We ran DFT (PBE) on CsCl-type RuSi [Pm-3m] and found that its formation energy is -0.6 eV atom⁻¹. As measured, RuSi (phase not stated) has a formation enthalpy of -0.43581 eV/atom.